| Compound | Space group | Method | Energy of mixing ΔE_mix (reference states: Ge₃Si₃N₈ and Ge₃Sn₃N₈, both in space group R3̄m) [meV atom⁻¹] |
|---|---|---|---|
| Ge₃Sn₂SiN₈ | R3̄m, No. 166 | DFT (PBEsol) | -10.91 |